Simulation summary

low-density amorphous InGaZnO4 (5.24 g/cm³), Ga atom (bonded to 4 O; 3.77 Å from the defect) at an O vacancy (charge +2; the missing O was bonded to 2 Ga and 1 Zn; nearest metals Ga at 1.8 Å, Ga at 2.0 Å, Zn at 2.3 Å, Zn at 3.0 Å and Zn at 3.7 Å) by r2SCAN meta-GGA (remark: such values missed their lab check; a learned potential made the glass; includes a lasting rearrangement of the glass) -> ⁷¹Ga QCC (C_Q) -18.0 MHz, electric field gradient asymmetry parameter 0.62